Computed values

formula  method  remark  migration barrier of the pair of substitutional S and a vacancy on Ru sites [eV]  migration barrier of the S interstitial or interstitialcy [eV]
S diffusion in bulk hcp Ru  DFT-PBEsol  the same calculation in r2SCAN missed its lab check  1.60  0.99